Computed values

At the HSE06 level, Ca2PbF6 (P-3m1) shows a theoretical electronic band gap of 6.2 eV. At the HSEsol level, VPtSe2Te2 (P2/m) shows a theoretical electronic band gap of 0.0 eV. According to LDA, FeY2NaO6 (No. 148) has a theoretical electronic band gap of 0.8 eV. At the r²SCAN level, TiHfPb2O6 (No. 123) shows a theoretical electronic band gap of 2.0 eV.